[PBEsol] GaAl3BAs5 (space group #160), (11-20) slab, 7.8 Å thick film: E_surf = 0.6 J/m^2
[r²SCAN] barium disilicide (BaSi2) (space group #191), K_Ba, substituted fraction x = 1/12: energy of substitution = 1.5 eV
[PBEsol] SrLaAsS (space group #160), (11-20) slab, 4.3 Å thick film: VBM depth below vacuum = 3.8 eV
[r²SCAN] Pd2AsTe (space group #14): atomic volume = 20 Å³ per atom